Calculated properties

r²SCAN predicts that CuAg2SnTe4 (I-42m) has an electronic density of states near the Fermi level (within about 0.2 eV) of 0.478 states/eV per atom.
PET-OMAD-S (machine-learned potential) predicts that Na8SeS3 (Pm-3m) has an E_form of -1.06 eV atom⁻¹.